DFT results

When magnesium at the Σ9 (221)[1-10] symmetric tilt grain boundary in fcc iridium (solute swapped for an Ir atom 2.4 Å from the plane of the boundary, one per 0.89 nm² of boundary area) is calculated with r2SCAN (remark: this method missed its lab check), the E_seg vs. substitutional solute in bulk Ir (E_seg < 0: segregation favored) is -0.02 eV.